RPBE on r2SCAN geometries gives dissolved Mg in V2N (P-31m) (rich limits set by the pure elements or spontaneous vacancies, ignoring other compounds) (remark: the same calculation in r2SCAN missed its lab check) an equilibrium activation energy of diffusion by V vacancies, from its most stable site (V-rich) of 4.86 eV and an equilibrium activation energy of diffusion by V vacancies, from its most stable site (N-rich) of 3.59 eV.